First-principles data

amorphous In-Ga-Zn oxide (In:Ga:Zn = 3:1:2), In atom (with a share of the trapped electrons; neighbours O at 2.08, 2.12, 2.19, 2.20 and 2.34 Å; nearest metal Ga at 3.07 Å; 2.19 Å from the defect) at an O vacancy holding one H (charge -1; as H on metal; the missing O was bonded to 3 In; nearest metals In at 1.5 Å, In at 2.2 Å, Ga at 2.5 Å, In at 2.7 Å and In at 3.5 Å) | r2SCAN (remark: such values missed their lab check, which had only other elements; a learned potential made the glass; it may ionize in a larger cell; metals trap two of the electrons, and in HSE06 such forms are almost never as stable as charge +1; includes a lasting rearrangement of the glass) | ¹¹⁵In nuclear quadrupole coupling constant (C_Q) -282 MHz | η_Q 0.42
gaseous Cu(acac)I, acac: acetylacetonate | ωB97X-D3(BJ) | permanent dipole moment 6.38 D
ceria (CeO2) in #225, Mg replacing Ce | HSE06 | no-phonon line energy for electron trapping by the defect in charge state +1 2.23 eV | reorganisation energy λ for electron capture by a centre of charge +1 1.14 eV | mean phonon energy ħω for electron capture at q = +1 87 meV | lower-bound estimate of the Huang–Rhys parameter S for electron trapping in charge state +1 13.2 | classical energy barrier to non-radiative electron capture by the defect in charge state +1 0.26 eV | E_em (radiative e⁻ capture, initial charge +1) 1.09 eV
Ti2AlC in P63/mmc, Co on Al's site | r2SCAN | Co Bader charge -1.07 e | atomic magnetic moment of cobalt 1.83 Bohr magnetons | relaxation volume ΔV_rel -2.9 Å^3 | shortest Co-Ti interatomic distance 2.83 Å | shortest Co-Al interatomic distance 2.92 Å
a-SiO2 with an OH site density of 4.1 sites/nm², reaction O-H* + ZrCl4 → O-ZrCl3* + HCl at a full inhibitor layer of (dimethylamino)trimethylsilane (bound by SiMe3(NMe2) + H* → SiC3H9* + C2H7N; 2.8 per nm²), cell footprint 1.45 nm², gas pressure set to 10 Pa | transition-state theory on ωB97M-V//r2SCAN+rVV10 (remark: not checked against measurements; one patch of a glass that a learned potential made; the slab has a lower form; with estimated vibrations) | activation energy for reaction out of the adsorbed state from the Arrhenius equation at 250 °C 0.94 eV | lg(k/s⁻¹) for the reaction starting from the adsorbed state, 250 °C 2.0 | common logarithm of the rate coefficient for the reverse process (per second) at 250 °C 9.7 | decadic logarithm of the reaction probability per incident molecule at 250 °C -9.2
W2N (ditungsten nitride) in #141, Al replacing W | optB86b-vdW on r2SCAN geometries (remark: not checked against measurements; the host's order may not be its lowest) | Al impurity formation energy, referenced to bulk Al and bulk W -0.56 eV
elementary step Mo(NH3)(CO)* → Mo(NH2)(CO)* + H* on β-Mo2N(001) (Mo/N termination) | rev-vdW-DF2 (remark: this method puts whole depositions too far uphill) | reaction energy for separately adsorbed reactants and products -0.82 eV
monoclinic P21/c HfO2 doped with 18.8% Si on the cation sites, zero stress, one Hf26Si6O64 special quasirandom structure (SQS) | r2SCAN+rVV10 (remark: the monoclinic phase is strongly distorted) | CN_eff(Si) 4.9 | mean bond length of silicon atoms 1.758 Å | CN_eff(Hf) 6.2 | mean bond length of hafnium atoms 2.100 Å | CN_eff(O) 2.6 | mean bond length of oxygen atoms 1.982 Å
wz-GaN with a cation-site Sc concentration of 8.33%, (0001) film, -2% biaxial strain, Ga44Sc4N48 SQS cell, homogeneous polarization switching via the h-BN-like structure | r2SCAN (remark: not checked against measurements) | polarization switching barrier 603.8 meV per formula unit | reaction energy of polarization switching, E_final − E_initial, without dopant rearrangement 0.0 meV per formula unit
decomposition of adsorbed Ta(CH3CH(CH2)CH3)Cl4 to adsorbed Ta(CH3C(CH2)CH3)Cl4 and an adsorbed hydrogen atom on the aluminum-terminated (110) surface of Al3Ta | optB88-vdW//rev-vdW-DF2 (remark: the same calculation in rev-vdW-DF2 missed its lab check; the barrier may be too low, as DFT didn't follow the whole path) | forward activation barrier from the adsorbed reactant 0.76 eV
TiN (titanium nitride) in #225, Co replacing N | optB86b-vdW on r2SCAN geometries (remark: not checked against measurements) | Co impurity formation energy, referenced to bulk Co and N2 5.70 eV
Cl in place of one Co atom 3.8 Å below the Si-terminated CoSi2(111) surface | rev-vdW-DF2 (remark: this method missed its lab check on pure metals; the thin clean slab is slightly more stable with its upper planes slid) | substitutional defect formation energy E_f (Cl source: gaseous HCl − ½ H2, Co sink: ferromagnetic solid Co) 3.69 eV
the gas-phase dissociation tBuF → CH3CF(CH2)CH3 + H, parent molecule: tert-butyl fluoride | B2GP-PLYP-D3(BJ)//ωB97X-D3(BJ) (remark: not checked against measurements) | bond cleavage energy at 0 K 4.30 eV
an O vacancy in amorphous In-Zn oxide (In:Zn = 1:3), mean over 3 sites with 3 In + 1 Zn around the O site, Fermi level at the conduction band minimum, against ½O2 | HSE06 (remark: a learned potential made the glass; not checked against measurements) | defect formation energy, q = +2 2.22 eV
(Zn, Zr)-codoped w-GaN with Zn on 8.33% and Zr on 8.33% of cation sites, (0001) layer biaxially strained by 0%, one Ga40Zn4Zr4N48 quasirandom cell, no configurational averaging | PBEsol (remark: not checked against measurements) | cell length a 3.227 Å | c-axis length 5.202 Å
aqueous-phase dissociation according to [Ag(C3H4N2)(H2O)3]⁺ ⇄ H⁺ + [Ag(C3H4N2)(OH)] + 2 H2O, ligand, in any protonation state: pyrazole | PBE0-D3(BJ)/SMD//B3LYP-D4 with no outer waters and a literature proton hydration energy (remark: the same calculation in ωB97M-V/SMD missed its lab check; the method's mean absolute error on like measurements is 4.1 log units) | dissociation constant (pKa, 25 °C) 8.2
Ir(211) with adsorbed CHCH(C)O | rev-vdW-DF2 | q_Bader(ads) -0.80 e | ΔΦ (after minus before adsorption) at one adsorbate per 1.09 nm² -0.17 eV | top harmonic vibrational frequency of the adsorbed species 3009 cm^-1
gas-phase dissociative electron attachment e⁻ + Si(NMe2)3(NEtMe) → Si(NMe2)3 + NEtMe⁻ | r2SCAN-D4//ωB97X-D3(BJ) (remark: not checked against measurements) | minimum energy thermochemically required for the reaction at 0 K 3.29 eV
HfCl4 on Si(111) terminated by one CH3 group per surface Si atom, molecular adsorbate, areal density 0.87 nm⁻² | r2SCAN+rVV10 (remark: not checked against measurements) | adsorption energy (negative if bound) -0.39 eV
gaseous WOCl4(OMe2)⁻, doublet, anion of: tetrachloro(dimethyl ether)oxotungsten | ωB97X-D3(BJ) | ZPVE 2.476 eV
InGaZnO4 (amorphous, 6.9 surface OH per nm²), surface Ga atom (bonded to 4 O, and to S of the adsorbate; 2.4 Å below the adsorbate-free surface's top heavy atom) beside intact adsorbed EtSH, coverage = 0.86/nm2 | PBEsol ΔSCF on r2SCAN+rVV10 geometries (remark: its lab check passed, but had no case like this; one small patch, and a learned potential made the glass; the surface is metastable, as it has a lower form; its calibration, in a metal, may not carry over) | binding energy E_b of the gallium 2p3/2 level with respect to the vacuum level of the surface without adsorbates (calibrated to one measured line) 1121.95 eV
GaAs (F-43m) with Cd on 1.56% of the Ga sites (3.4×10²⁰ cm⁻³), periodic array of neutral dopants, at the undoped r2SCAN lattice, no spin-orbit coupling | TASK on r2SCAN geometries (remark: not checked against measurements) | change in VBM energy due to doping, with the host atom cores as reference 0.080 eV | VBM spectral weight 91 % | projection of the VBM state onto Cd 2.5 % | energy shift of the bottom of the conduction band on doping, with the cores of the host atoms lined up 0.027 eV | remaining spectral weight at the bottom of the conduction band 97 % | atom-projected weight of Cd at the conduction band edge E_C 0.1 %
gaseous Cd2Cl4, the dimer of CdCl2, from the crystal with space group R-3m, 1 formula unit per primitive cell | rev-vdW-DF2 | total dipole moment 0.00 D | lowest normal-mode frequency (harmonic) 21 cm^-1
wurtzite AlN with Sc on 25% of the cation sites, (0001) film at +3% biaxial strain, one quasi-random Al36Sc12N48 cell | PBEsol (remark: not checked against measurements) | longitudinal sound velocity v_33^D 8.44 km s⁻¹